First-principles data

We ran r2SCAN+rVV10 on CaTiO₃ perovskite with 1 Zn on Ti sites and 1 oxygen vacancy per 8 f.u. (space group P1, fully optimized lattice, most stable atomic arrangement found) (remark: not checked against measurements) and found that its effective coordination number (ECN) of titanium is 5.7, its greatest distance of any Ti atom from its ideal site is 0.22 Å, its average Zn bond length is 2.005 Å, its minimum bond length around Zn is 1.987 Å, its effective coordination number (ECN) of zinc is 5 and its greatest distance of any Zn atom from its ideal site is 0.02 Å.